Simulation summary

According to scalar-relativistic r²SCAN, a free pair of neutral helium and molybdenum atoms (lowest state identified, spin-unrestricted SCF) has a net unpaired electron count at an internuclear distance of 0.07 Å of 4, a net unpaired electron count at an internuclear distance of 0.1 Å of 4, a net unpaired electron count at an internuclear distance of 0.125 Å of 4, a net unpaired electron count at an internuclear distance of 0.15 Å of 4, a net unpaired electron count at an internuclear distance of 0.2 Å of 4 and a net unpaired electron count at an internuclear distance of 0.25 Å of 4.
According to DFT (PBEsol), m-phase ZrO2 (P21/c) with a germanium content of 6.25% of all cations (-2% biaxial strain relative to the polar phase's (001) plane, lowest-energy orientation for this phase, one Zr30Ge2O64 SQS cell) (remark: not checked against measurements) has a mean static dielectric constant at fixed strain of 19.9, a static permittivity normal to the film at fixed strain, with its long axis along the film's normal and its twofold axis in the film's plane of 16.8, a mean electronic dielectric constant of 5.31, a smallest principal value of εr^S (static) of 16.6, an intermediate principal value of the clamped static dielectric tensor of 21.1 and a maximum principal static dielectric constant, strain-clamped of 22.0.
At the r2SCAN meta-GGA level, B_Ga in alpha-GaN (charge 0, C3v symmetry, atom: the defect's B, with 4 N as neighbours) shows a largest eigenvalue of the on-site force-constant matrix (all other atoms held fixed) of 16.0 eV/Å², a self-force constant along the middle principal axis with the rest of the lattice frozen of 15.4 eV/Å² and an on-site IFC (softest axis, other atoms fixed) of 15.1 eV/Å².
According to LAK on r²SCAN geometries, Si-substituted GaN (P63mc, N-site dopant fraction 1.39%, dopant density 6.1×10²⁰ cm⁻³) (periodically repeated neutral dopants, lattice constants fixed at the undoped r2SCAN values, no SOC) (remark: not checked against measurements) has a band velocity relative to the undoped band's (corrected for the array's band folding, valence band, at the level that one hole per dopant would reach) of 0.97, an unfolded valence-band spectral weight retained at the filling level for one hole per dopant atom of 67 %, a share of the band on Si (valence band, at the level that one hole per dopant would reach) of 0.2 % and a share of the band on the replaced atom before doping (valence band, at the level that one hole per dopant would reach) of 1.1 %.
At the DFT (PBEsol) level, a single Mo atom adsorbed on W(211) (remark: the same calculation in r2SCAN+rVV10 missed its lab check on barriers) shows an activation energy for adatom hopping along the easiest direction of 0.764 eV, an Ea for hopping along the second-fastest diffusion direction of 2.860 eV and an energy barrier for the exchange mechanism with a surface atom of 1.866 eV.
According to scalar-relativistic r²SCAN, a free pair of neutral sulfur and chromium atoms (lowest state identified, spin-unrestricted SCF) has a net unpaired electron count at an internuclear distance of 1.1 Å of 4, a net unpaired electron count at an internuclear distance of 1.2 Å of 4, a net unpaired electron count at an internuclear distance of 1.3 Å of 2, a net unpaired electron count at an internuclear distance of 1.4 Å of 4, a net unpaired electron count at an internuclear distance of 1.5 Å of 4 and a net unpaired electron count at an internuclear distance of 1.6 Å of 4.
According to harmonic transition-state theory on optB88-vdW//rev-vdW-DF2, the reaction Ru(cymene)(tmm)* + O* → Ru(cyclo[C(C(CH3)2)CHCHC(CH3)CHCH])(tmm)* + OH* on Ru(0001) (cymene: p-cymene, tmm: trimethylenemethane) (remark: the same calculation in rev-vdW-DF2 missed its lab check on barriers; only an estimate, as no saddle converged) has a 200 °C forward rate constant per site at unit coverages, log10(k/s⁻¹) of -1.4, a 300 °C forward rate constant per site at unit coverages, log10(k/s⁻¹) of 1.1, a 400 °C forward rate constant per site at unit coverages, log10(k/s⁻¹) of 2.9 and a lg(k_rev/s⁻¹) at 300 °C, site-normalised, unit coverages of -18.6.
According to HSE06 hybrid DFT, Ru_i in 4H-SiC in P63mc, hexagonal (remark: a lower state may be missing; this method missed its lab check on levels) has a zero-phonon line energy E_ZPL for capture of a hole by the defect with charge +1 of 2.10 eV, a Franck-Condon shift dFC for capture of a hole by a center of charge +1 of 0.36 eV, a mean phonon energy ħω for hole capture at q = +1 of 94 meV, a Huang–Rhys factor S (lower bound, hole capture, q = +1) of 3.8, a classical hole capture barrier (q = +1) of 2.11 eV and a PL peak position for radiative hole capture by the +1 charge state of 1.74 eV.
According to ωB97M-V//PBE0-D3(BJ), the gas-phase reaction Mo(CF3)F5 → MoF5 + CF3 has a bond dissociation energy at 298 K (as an enthalpy) of 82.0 kJ mol⁻¹, a free energy change ΔG for the reaction at 298 K, 1 bar of 22 kJ mol⁻¹, a free energy change ΔG for the reaction at 500 K, 1 bar of -18 kJ mol⁻¹ and a free energy change ΔG for the reaction at 700 K, 1 bar of -57 kJ mol⁻¹.
According to RPBE, cubic NiAl in Pm-3m, cubic (relaxed [100] tensile loading at a fixed hydrostatic pressure of 8 GPa, with the pressurized crystal as the stress and strain reference) (remark: past the first instability in r2SCAN) has a tensile Cauchy stress σ at a strain of 70% of 42.9 GPa.
According to r²SCAN+rVV10, polar orthorhombic (Pca21) ZrO2 with La on 6.25% of the cation sites and compensating vacancies on 1.56% of the O sites ((111) film at +2% biaxial strain, one quasi-random Zr30La2O63 cell) has a cell volume divided by the number of cation sites of 35.32 Å^3, a mean polar shift of the anions from ideal fluorite positions of 0.249 Å and a mean biaxial stress (tension positive) of 5.6 GPa.
At the transition-state theory on rev-vdW-DF2//r²SCAN+rVV10 level, MoCl5 adsorbed on a full inhibitor layer of butylphosphonic acid (bound by BuPO3H2 + OH* → PC4H10O3* + H2O; 3.4 per nm²) on amorphous SiO2 film surface with an areal OH density of 4.1/nm² (1.45 nm² supercell, gas pressure 10 Pa) (remark: not checked against measurements; one patch of a glass that a learned potential made; the slab has a lower form; with estimated vibrations) shows a log10 θeq of the intact molecule at 400 °C, neglecting reactions of -9.6.
At the r2SCAN meta-GGA level, an O atom (bonded to 1 In and 1 Ga at 1.78 to 2.05 Å) in a-InGaZnO (In:Ga:Zn = 4:2:3) (melt-quench model no. 4, without defects) (remark: such values missed their lab check; a learned potential made the glass) shows a ¹⁷O quadrupole coupling C_Q (eQV_zz/h) of 4.88 MHz and a ηQ of 0.56.
According to HSE06 ΔSCF on r²SCAN+rVV10 geometries, a surface Hf atom (bonded to 4 F and O, and to C of the adsorbate; 0.2 Å below the adsorbate-free surface's top heavy atom) beside reacted InMe3 (split into C2H6In (on F) and CH3 (on Hf)) on fluorinated m-HfO2(-111) at a coverage of 18.3 F atoms nm⁻² (surface concentration Γ = 0.76 nm⁻²) (remark: its lab check passed, but had no case like this; the surface is metastable, as it has a lower form; other products may be lower; less sure for a transition metal in a compound) has a binding energy offset of the hafnium 4f7/2 photoemission peak from the substrate's own peak of 0.57 eV.
According to B2GP-PLYP-D3(BJ)//ωB97X-D3(BJ), gaseous BaH (name: barium monohydride) (remark: not checked against measurements) has a vertical IP of 4.79 eV, an adiabatic ionization potential of 4.76 eV, a vertical electron affinity of 0.67 eV, an adiabatic electron affinity (EA_a) of 0.71 eV and a vertical detachment energy (VDE) of the anion of 0.72 eV.
At the HSE06 on r²SCAN geometries level, an H atom (of a hydroxyl; nearest O at 0.993 and 1.65 Å; its O has In at 2.20 Å (which has 4 O), In at 2.50 Å (6 O), In at 2.52 Å (6 O)) at interstitial H (charge -1; as a hydroxyl; nearest metals In at 2.3 Å, In at 2.6 Å, In at 2.7 Å, In at 2.8 Å and In at 3.0 Å) in am-In2O3 (remark: such values missed their lab check, which had only other elements; a learned potential made the glass; it may ionize in a larger cell; metals trap two of the electrons, and in HSE06 such forms are almost never as stable as charge +1; includes a lasting rearrangement of the glass) shows an electric quadrupole coupling constant C_Q of the ²H nucleus of 0.212 MHz and a ηQ of 0.11.